Computed values

V12CoAl3 (Pmmm, #47) was studied in r2SCAN, where its n(V 3d) per atom summed over filled states equals 4.0, its DOS-weighted average of E − EF over occupied V 3d states equals -1.54 eV, its n(Co 3d) per atom summed over filled states equals 7.8, its DOS-weighted average of E − EF over occupied Co 3d states equals -2.26 eV, its n(Al 3p) per atom summed over filled states equals 2.6 and its DOS-weighted average of E − EF over occupied Al 3p states equals -2.69 eV.

Au7GaSn2Sb2 (I4/mmm, #139) was studied in r2SCAN, where its n(Sn 5s) per atom summed over filled states equals 1.7, its DOS-weighted average of E − EF over occupied Sn 5s states equals -7.34 eV, its n(Sn 5p) per atom summed over filled states equals 2.6, its DOS-weighted average of E − EF over occupied Sn 5p states equals -3.24 eV, its n(Sb 5s) per atom summed over filled states equals 1.9 and its DOS-weighted average of E − EF over occupied Sb 5s states equals -9.26 eV.

Within r2SCAN, rhombohedral gallium fluoride is found to have a n(Ga 4s) per atom summed over filled states of 0.4, an occupied Ga 4s band centre relative to the VBM of -5.15 eV, a n(Ga 4p) per atom summed over filled states of 0.6, an occupied Ga 4p band centre relative to the VBM of -2.92 eV, a n(F 2p) per atom summed over filled states of 5.6 and an occupied F 2p band centre relative to the VBM of -1.36 eV.

Cu2HgSiS4 (I-42m, #121) was studied in r2SCAN, where its n(Cu 3d) per atom summed over filled states equals 9.8, its occupied Cu 3d band centre relative to the VBM equals -1.65 eV, its n(Hg 5d) per atom summed over filled states equals 10, its occupied Hg 5d band centre relative to the VBM equals -7.27 eV, its n(Si 3p) per atom summed over filled states equals 2.2 and its n(S 3p) per atom summed over filled states equals 4.8.

Ti2FePt (P4/mmm) was studied in r2SCAN, where its n(Ti 3d) per atom summed over filled states equals 2.9, its DOS-weighted average of E − EF over occupied Ti 3d states equals -2.31 eV, its n(Fe 3d) per atom summed over filled states equals 6.8, its DOS-weighted average of E − EF over occupied Fe 3d states equals -2.22 eV, its n(Pt 5d) per atom summed over filled states equals 8.9 and its DOS-weighted average of E − EF over occupied Pt 5d states equals -4.29 eV.

Within r2SCAN, Ni4RhZn5 (P4/mmm, #123) is found to have a n(Ni 3d) per atom summed over filled states of 9.1, a DOS-weighted average of E − EF over occupied Ni 3d states of -1.76 eV, a n(Rh 4d) per atom summed over filled states of 8.8, a DOS-weighted average of E − EF over occupied Rh 4d states of -2.21 eV, a n(Zn 3d) per atom summed over filled states of 10 and a DOS-weighted average of E − EF over occupied Zn 3d states of -7.30 eV.

TiCr4Al (F-43m, #216) was studied in r2SCAN, where its n(Ti 3d) per atom summed over filled states equals 2.9, its DOS-weighted average of E − EF over occupied Ti 3d states equals -1.32 eV, its n(Cr 3d) per atom summed over filled states equals 5.2, its DOS-weighted average of E − EF over occupied Cr 3d states equals -1.78 eV, its n(Al 3p) per atom summed over filled states equals 2.4 and its DOS-weighted average of E − EF over occupied Al 3p states equals -3.01 eV.

InAlVF6 (P312, #149) was studied in r2SCAN+U, where its n(V 3d) per atom summed over filled states equals 3.4, its occupied V 3d band centre relative to the VBM equals -0.70 eV, its n(F 2p) per atom summed over filled states equals 5.7 and its occupied F 2p band centre relative to the VBM equals -6.37 eV.